{"formula": "amorphous In-Ga-Zn-O (In:Ga:Zn = 5:1:3)", "case": "O atom (bonded to 2 In and 2 Zn at 1.91 to 2.17 Å), quenched structure 4, no defects", "xc": "DFT (r2SCAN)", "remark": "such values missed their lab check; a learned potential made the glass", "¹⁷O quadrupole coupling constant (C_Q) [MHz]": 1.99, "η_Q": 0.37}
{"formula": "amorphous In-Ga-Zn-O (In:Ga:Zn = 2:1:3)", "case": "Zn atom (bonded to 5 O; 3.11 Å from the defect) at an O vacancy (charge +2; the missing O was bonded to 2 In and 2 Zn; nearest metals Zn at 2.5 Å, Zn at 2.5 Å, In at 2.5 Å, In at 3.0 Å and Zn at 3.1 Å)", "xc": "DFT (r2SCAN)", "remark": "such values missed their lab check; a learned potential made the glass", "⁶⁷Zn quadrupolar coupling constant C_Q [MHz]": 14.7, "η_Q": 0.33}
{"formula": "Si(110) slab with H atoms on the remaining surface sites", "case": "band of the antisymmetric stretch of H bonded to Ge and Si (one mode per cell) at the reacting site after the step GeH3* → GeH* + H2(g) (at two bonded surface atoms (Si-GeH3 and Si-H)), 1.3 nm² supercell", "xc": "r2SCAN+rVV10", "remark": "not checked against measurements; this method's intensities are noisy on Si and Ge, and weak ones by twofold or more; the product may have lower forms", "IR intensity per cell from the dynamic dipole normal to the surface [km/mol]": 35}
{"formula": "second transition state in the aqueous oxidation of the Si-Si bond of SiH2(SiH3)-SiH3 (a cluster model of silicon) by HO2⁻", "case": "3 further explicit waters, etchant at 1 mol/L, multistep oxidation; at this point: Si-O forms, Si-Si breaks and O-O breaks", "xc": "B3LYP-D4/C-PCM", "interatomic distance r(Si-Si) for the bond to the departing group [Å]": 2.506, "magnitude of the imaginary wavenumber [cm^-1]": 404, "Si-O distance (forming bond) [Å]": 2.617, "∠(incoming group···central atom–leaving group) [degrees]": 40}
{"formula": "adsorbate-free β-Si3N4(0001)", "case": "C atom (in C5H7O2; bonded to 3 H and C; one of 2 alike) of reacted acetylacetone (enol) (split into C5H7O2 (on N and Si) and H (on N)), surface coverage 0.67 nm⁻²", "xc": "HSE06 ΔSCF on r2SCAN+rVV10 geometries", "remark": "its lab check passed, but had no case like this; the surface is metastable, as it has a lower form; other products may be lower", "carbon 1s ionisation energy referred to the adsorbate-free surface's vacuum level after calibration against a single measured line [eV]": 290.08}
{"formula": "Ge(100)-(2×1) with coadsorbed OH and H (one pair per dimer, all OH along one edge of the dimer row)", "case": "band of the antisymmetric C-H stretch of CH3 bonded to N (the 3rd highest in wavenumber of 3 such; 4 modes per cell) at the reacting site after the step O-H* + Hf(NEtMe)4 → O-Hf(NEtMe)3* + HNEtMe, 1.3 nm² supercell", "xc": "DFT (PBEsol)", "remark": "not checked against measurements; the product may have lower forms; rough, from few k-points", "infrared band strength per cell, summed over the two in-plane axes [km/mol]": 180}
{"formula": "amorphous In-Ga-Zn-O (In:Ga:Zn = 1:2:1)", "case": "O atom (bonded to 2 In and 1 Ga; 3.30 Å from the defect) at an O vacancy (charge +2; the missing O was bonded to 1 In and 2 Ga; nearest metals In at 1.8 Å, Ga at 2.1 Å, Ga at 2.9 Å, Zn at 3.2 Å and Ga at 3.3 Å)", "xc": "HSE06 on r2SCAN geometries", "remark": "such values missed their lab check; a learned potential made the glass", "¹⁷O quadrupole coupling constant (C_Q) [MHz]": 5.66}
{"formula": "aqueous oxidation of the Si-Si bond of SiH(OSiH3)2-SiH3 (a cluster model of silicon's native oxide) by peracetic acid", "case": "multistep oxidation in 1 M etchant with 3 extra explicit solvent waters", "xc": "ωB97M-V/SMD//B3LYP-D4", "remark": "this method missed its lab check", "effective activation Gibbs energy at 25 °C (maximum rise above the lowest preceding minimum, reactants included) [kJ/mol]": 81.4, "log10 k (Eyring, per bond, k in s⁻¹, 25 °C, 1 M etchant)": -1.5, "log k_2 (Eyring, per bond, k_2 in M⁻¹ s⁻¹, 25 °C, infinite dilution)": -1.5}
{"formula": "the gas-phase dissociative electron attachment e⁻ + RuO2I2 → RuOI2⁻ + O", "xc": "ωB97M-V//ωB97X-D3(BJ)", "remark": "not checked against measurements; unsure, as CCSD(T) disagrees", "0 K thermochemical threshold energy [eV]": 0.50}
{"formula": "lone Rh atom on a substrate-free pristine InSe single layer", "xc": "RPBE on r2SCAN+rVV10 geometries", "remark": "the same calculation in r2SCAN+rVV10 missed its lab check", "E_b at the lowest-energy site, relative to the free atom (positive = bound) [eV]": 4.05, "saddle-point energy for passing through, measured from the free-atom limit [eV]": -2.29}
{"formula": "Ce-doped polar orthorhombic HfO2 (Pca2₁) with Ce on 6.25% of cation sites", "case": "(001) film with ε_xx = ε_yy = 0% in the film plane, one Hf30Ce2O64 SQS supercell, homogeneous reversal via space group Pbcm, O atoms traversing the cation planes", "xc": "DFT (r2SCAN)", "remark": "the same calculation in r2SCAN+rVV10 missed its lab check; real films switch at far lower fields", "intrinsic coercive field from the maximum slope of the switching path, forward [MV/cm]": 18.1, "backward-switching intrinsic E_c, from the steepest gradient of the energy–polarization path [MV/cm]": 18.1}
{"formula": "180° domain boundary on (11-20) in wurtzite Ga0.500Sc0.500N", "case": "(11-20) armchair IDB, one 240-site random-alloy cell", "xc": "PBEsol on r2SCAN+rVV10 geometries", "remark": "not checked against measurements", "γ_DW [mJ/m²]": 170, "mean energy barrier for one-step propagation of a planar domain wall [mJ/m²]": 95}
{"formula": "gas-phase dissociative electron attachment e⁻ + FeCpH(CO)2 → FeCpH(CO)⁻ + CO", "xc": "r2SCAN-D4//ωB97X-D3(BJ)", "remark": "not checked against measurements", "0 K thermochemical threshold energy [eV]": 0.94}
{"formula": "hydroxylated α-cristobalite SiO2(101) (single silanols, 4.9 OH/nm²)", "case": "C atom (in C7H15N2, which has no bond to the surface; bonded to 3 H and C; one of 2 alike) of reacted N,N'-dimethyl-2,4-pentanediimine (enamine) (turned into C7H15N2 (with H from the slab, with no bond to the surface)), surface coverage 0.61 nm⁻²", "xc": "r2SCAN ΔSCF on r2SCAN+rVV10 geometries", "remark": "not checked against measurements; other products may be lower", "core-level C 1s binding-energy shift (relative to C bonded to 3 H and C in gaseous Hnacnac, 1.50 Å from its heavy neighbour) [eV]": 0.47, "initial-state part of the C 1s shift (relative to C bonded to 3 H and C in gaseous Hnacnac, 1.50 Å from its heavy neighbour) [eV]": 1.07, "final-state (screening) part of the C 1s shift (relative to C bonded to 3 H and C in gaseous Hnacnac, 1.50 Å from its heavy neighbour) [eV]": -0.60}
{"formula": "SrHfO3 crystallized in a perovskite lattice", "case": "(001)-oriented film under +2% biaxial strain, Pnma phase, pseudocubic axes with a ≤ b", "xc": "DFT-LDA", "remark": "the same calculation in PBEsol on the r2SCAN+rVV10 structure missed its lab check", "optical relative permittivity parallel to a": 4.48, "b-axis optical permittivity": 4.48, "ε_∞ along c": 4.42}
{"formula": "(001)Si/SiO2 structure (model no. 2)", "case": "added N atom (bonded to 2 H at 1.00 to 1.01 Å and 1 Si at 1.72 Å; 0.4 Å into the amorphous SiO2 from the interface) at a regular Si-Si bond with added H and NH2 (charge 0; 0.4 Å into the Si from the interface) in a stack", "xc": "r2SCAN ΔSCF on HSE06 geometries", "remark": "atoms' shifts narrowly missed their lab check; one small model of the interface", "XPS binding energy of N 1s from the silicon valence-band edge, calibrated to a single measured peak [eV]": 398.09}
{"formula": "Al(C2H5)2I adsorbed on θ-CuAl2(001) with Al termination", "xc": "r2SCAN+rVV10//rev-vdW-DF2", "remark": "the same calculation in rev-vdW-DF2 missed its lab check on binding energies", "harmonic Gibbs free energy of adsorption at 10 Pa and 200 °C [eV]": -0.28, "harmonic Gibbs free energy of adsorption at 10 Pa and 300 °C [eV]": -0.01, "harmonic Gibbs free energy of adsorption at 10 Pa and 400 °C [eV]": 0.26}
{"formula": "HfO2:Sr (Pca2₁, 3.12% cation-site substitution, 1.56% of O sites vacant for charge balance)", "case": "(111) film with ε_xx = ε_yy = -3% in the film plane, one Hf31SrO63 SQS supercell, homogeneous reversal via space group Pbcm, O atoms traversing the cation planes", "xc": "r2SCAN+rVV10", "cell volume per cation at the saddle point [Å^3]": 31.80, "computed energy gap (at the transition state) [eV]": 3.95}
{"formula": "monoclinic ZrO2", "case": "O-site N, O site with CN = 3, net defect charge -1 e", "xc": "DFT (PBEsol)", "nearest-neighbor N–O distance [Å]": 2.60, "N–O stretching force constant for the nearest O atom [eV/Å²]": 4.6, "distance between N and its 2nd closest neighboring O atom [Å]": 2.63, "N–O stretching force constant for the 2nd nearest O atom [eV/Å²]": 4.8}
{"formula": "InGaZnO4", "sg": "P2/m", "case": "Hf on In's site next to interstitial F, with its cations ordered, in its lowest form at each charge", "xc": "hybrid DFT (HSE06)", "remark": "not checked against measurements", "algebraically smallest eigenvalue of P_ij, the elastic dipole tensor, in the 0 charge state (positive if the crystal expands) [eV]": 0.3, "second-largest principal component of the elastic dipole tensor for charge state 0 (positive if the defect expands the lattice) [eV]": 5.3, "maximum eigenvalue of the elastic dipole tensor P_ij for q = 0 (positive = expansive) [eV]": 6.2}
{"formula": "gas-phase reaction SiCl3(acac) → SiCl2(acac) + Cl", "case": "acac: acetylacetonato", "xc": "ωB97M(2)//PBE0-D3(BJ)", "bond dissociation enthalpy, ΔH_298 [kJ/mol]": 284.7}
{"formula": "Pt2 cluster on defective freestanding 1L-MoS2, with 1 of every 16 top-face S atoms missing", "case": "unreacted with the surface", "xc": "HSE06+D3(BJ)//r2SCAN+rVV10", "remark": "the same calculation in r2SCAN+rVV10 missed its lab check; only one of the forms has an atom in the vacancy; a much lower form may have been missed; the flat form isn't level", "energy of the heaped or upright form less the flat-lying form [eV]": 3.88}
{"formula": "Ir", "sg": "Fm-3m", "case": "dissolved Mo", "xc": "DFT (r2SCAN)", "remark": "this method missed its lab check on differences between solutes; this route is in doubt", "equilibrium activation energy for diffusion by the vacancy mechanism, relative to its most stable site [eV]": 4.61}
{"formula": "clean Cu(111)", "case": "surface Cu atom (bonded to 9 Cu, and to Br and Ti of the adsorbate; 0.1 Å above the adsorbate-free surface's top heavy atom; one of 2 alike) beside intact adsorbed TiBr4, surface coverage 1.14 nm⁻²", "xc": "RPBE ΔSCF on r2SCAN+rVV10 geometries", "remark": "its lab check passed, but had no case like this", "Cu 2p3/2 core-level binding energy (CLBE, Fermi-level reference, aligned to one measured peak) [eV]": 932.65, "Cu 2p3/2 BE shift from the substrate signal [eV]": -0.16}